crystal & space group & system & functional & remark & result \\
\hline
dipalladium silicide & P-62m & O bound to the Pd vacancy, lowest-energy Pd site, O coordinated to 2 Si & PBEsol on rescaled r2SCAN geometries & not checked against measurements; the whole cell distorts, so it may depend much on the cell's size & binding energy of interstitial O to the vacancy (positive if they attract, without zero-point energy) 1.13 eV; binding energy of interstitial O to the vacancy (positive if they attract, with zero-point energy from r2SCAN) 1.12 eV \\
vanadium metal & Im-3m & O–vacancy complex, O in 5-fold V coordination & r²SCAN & not checked against measurements; run without spin, though r2SCAN would give the crystal moments & binding energy of interstitial O to the vacancy (positive if they attract, without zero-point energy) 0.37 eV; binding energy of interstitial O to the vacancy (positive if they attract, with zero-point energy) 0.38 eV \\
rhodium monosilicide & Pnma & O bound to the Si vacancy, O coordinated by 2 Si and 1 Rh & PBEsol on rescaled r2SCAN geometries & not checked against measurements & binding energy of interstitial O to the vacancy (positive if they attract, without zero-point energy) 1.70 eV; binding energy of interstitial O to the vacancy (positive if they attract, with zero-point energy from r2SCAN) 1.72 eV \\
aluminium & Fm-3m & O–vacancy complex, O in 3-fold Al coordination & r²SCAN & not checked against measurements & binding energy of interstitial O to the vacancy (positive if they attract, without zero-point energy) 0.13 eV; binding energy of interstitial O to the vacancy (positive if they attract, with zero-point energy) 0.13 eV \\
tantalum monocarbide & Fm-3m & O bound to the C vacancy, O in 6-fold Ta coordination & r2SCAN+rVV10 on rescaled r2SCAN geometries & not checked against measurements & binding energy of interstitial O to the vacancy (positive if they attract, without zero-point energy) 5.06 eV; binding energy of interstitial O to the vacancy (positive if they attract, with zero-point energy from r2SCAN) 5.13 eV \\
iridium & Fm-3m & O–vacancy complex, O in 3-fold Ir coordination & RPBE on rescaled r2SCAN geometries & not checked against measurements & binding energy of interstitial O to the vacancy (positive if they attract, without zero-point energy) 1.96 eV; binding energy of interstitial O to the vacancy (positive if they attract, with zero-point energy from r2SCAN) 2.00 eV \\
titanium diboride & P6/mmm & O bound to the Ti vacancy, O in 2-fold B coordination & PBEsol on rescaled r2SCAN geometries & not checked against measurements & binding energy of interstitial O to the vacancy (positive if they attract, without zero-point energy) 2.13 eV; binding energy of interstitial O to the vacancy (positive if they attract, with zero-point energy from r2SCAN) 2.16 eV \\
titanium disilicide & Fddd & O bound to the Si vacancy, O coordinated by 1 Si and 2 Ti & RPBE on rescaled r2SCAN geometries & not checked against measurements & binding energy of interstitial O to the vacancy (positive if they attract, without zero-point energy) 1.93 eV; binding energy of interstitial O to the vacancy (positive if they attract, with zero-point energy from r2SCAN) 1.93 eV \\
titanium & P63/mmc & O–vacancy complex, O in 5-fold Ti coordination & RPBE on rescaled r2SCAN geometries & not checked against measurements; a site further from the vacancy may bind it more & binding energy of interstitial O to the vacancy (positive if they attract, without zero-point energy) 0.03 eV; binding energy of interstitial O to the vacancy (positive if they attract, with zero-point energy from r2SCAN) 0.04 eV \\
titanium trialuminide & I4/mmm & O bound to the Al vacancy, most stable of the nonequivalent Al vacancy sites, O with 2 Al and 2 Ti neighbors & RPBE on rescaled r2SCAN geometries & not checked against measurements & binding energy of interstitial O to the vacancy (positive if they attract, without zero-point energy) 1.27 eV; binding energy of interstitial O to the vacancy (positive if they attract, with zero-point energy from r2SCAN) 1.27 eV \\
AlTiN2 & I41/amd & O bound to the N vacancy, O coordinated by 3 Al and 3 Ti & r2SCAN+rVV10 on rescaled r2SCAN geometries & not checked against measurements & binding energy of interstitial O to the vacancy (positive if they attract, without zero-point energy) 6.49 eV; binding energy of interstitial O to the vacancy (positive if they attract, with zero-point energy from r2SCAN) 6.50 eV \\
purple gold & Fm-3m & O bound to the Au vacancy, O in 3-fold Al coordination & PBEsol on rescaled r2SCAN geometries & not checked against measurements & binding energy of interstitial O to the vacancy (positive if they attract, without zero-point energy) 1.92 eV; binding energy of interstitial O to the vacancy (positive if they attract, with zero-point energy from r2SCAN) 1.93 eV \\
nickel monoaluminide & Pm-3m & O bound to the Al vacancy, O coordination: 4 Al + 1 Ni, one Ni atom shifted from Ni site to Al site & r2SCAN+rVV10 on rescaled r2SCAN geometries & not checked against measurements; the lone vacancy reconstructs, with one Ni atom moved from its own site to a site of Al & binding energy of interstitial O to the vacancy (positive if they attract, without zero-point energy) 1.59 eV; binding energy of interstitial O to the vacancy (positive if they attract, with zero-point energy from r2SCAN) 1.61 eV \\
trimolybdenum silicide & Pm-3n & O bound to the Mo vacancy, O coordinated by 1 Si and 2 Mo & RPBE on rescaled r2SCAN geometries & not checked against measurements & binding energy of interstitial O to the vacancy (positive if they attract, without zero-point energy) 2.02 eV; binding energy of interstitial O to the vacancy (positive if they attract, with zero-point energy from r2SCAN) 2.05 eV \\
trinickel silicide & Pm-3m & O bound to the Si vacancy, O in 4-fold Ni coordination & r²SCAN & not checked against measurements & binding energy of interstitial O to the vacancy (positive if they attract, without zero-point energy) 1.43 eV; binding energy of interstitial O to the vacancy (positive if they attract, with zero-point energy) 1.48 eV \\
Al3Ru2 & I4/mmm & O bound to the Al vacancy, the lowest of the inequivalent Al sites, O next to 4 Al and 1 Ru, one Ru atom moved from its own site to a site of Al & PBEsol on rescaled r2SCAN geometries & not checked against measurements & binding energy of interstitial O to the vacancy (positive if they attract, without zero-point energy) 1.22 eV; binding energy of interstitial O to the vacancy (positive if they attract, with zero-point energy from r2SCAN) 1.24 eV \\
titanium monoaluminide & P4/mmm & O bound to the Al vacancy, O coordination: 1 Al + 4 Ti, one Ti atom shifted from Ti site to Al site & r²SCAN & not checked against measurements; run without spin, though r2SCAN would give the crystal moments & binding energy of interstitial O to the vacancy (positive if they attract, without zero-point energy) 1.46 eV; binding energy of interstitial O to the vacancy (positive if they attract, with zero-point energy) 1.47 eV \\
scandium trialuminide & Pm-3m & O bound to the Sc vacancy, O in 3-fold Al coordination & RPBE on rescaled r2SCAN geometries & not checked against measurements & binding energy of interstitial O to the vacancy (positive if they attract, without zero-point energy) 0.26 eV; binding energy of interstitial O to the vacancy (positive if they attract, with zero-point energy from r2SCAN) 0.26 eV \\
tantalum heminitride & P-31m & O bound to the Ta vacancy, O coordinated by 5 Ta and 2 N & RPBE on rescaled r2SCAN geometries & not checked against measurements & binding energy of interstitial O to the vacancy (positive if they attract, without zero-point energy) 1.53 eV; binding energy of interstitial O to the vacancy (positive if they attract, with zero-point energy from r2SCAN) 1.52 eV \\
zirconium & P63/mmc & O–vacancy complex, O in 5-fold Zr coordination & r2SCAN+rVV10 on rescaled r2SCAN geometries & not checked against measurements; a site further from the vacancy may bind it more & binding energy of interstitial O to the vacancy (positive if they attract, without zero-point energy) -0.03 eV; binding energy of interstitial O to the vacancy (positive if they attract, with zero-point energy from r2SCAN) -0.02 eV \\
AlTi2C & P63/mmc & O bound to the Al vacancy, O in 3-fold Ti coordination & r²SCAN & not checked against measurements & binding energy of interstitial O to the vacancy (positive if they attract, without zero-point energy) 0.55 eV; binding energy of interstitial O to the vacancy (positive if they attract, with zero-point energy) 0.55 eV \\
rhodium aluminide & Pm-3m & O bound to the Al vacancy, O coordination: 4 Al + 1 Rh, one Rh atom shifted from Rh site to Al site & r²SCAN & not checked against measurements & binding energy of interstitial O to the vacancy (positive if they attract, without zero-point energy) 0.18 eV; binding energy of interstitial O to the vacancy (positive if they attract, with zero-point energy) 0.19 eV \\
AlIr & Pm-3m & O bound to the Ir vacancy, O coordinated by 4 Al and 1 Ir & PBEsol on rescaled r2SCAN geometries & not checked against measurements; the real crystal is probably full of vacancies, unlike this ideal one & binding energy of interstitial O to the vacancy (positive if they attract, without zero-point energy) 2.67 eV; binding energy of interstitial O to the vacancy (positive if they attract, with zero-point energy from r2SCAN) 2.70 eV \\
gold & Fm-3m & O–vacancy complex, O in 3-fold Au coordination & r²SCAN & not checked against measurements & binding energy of interstitial O to the vacancy (positive if they attract, without zero-point energy) 0.38 eV; binding energy of interstitial O to the vacancy (positive if they attract, with zero-point energy) 0.40 eV \\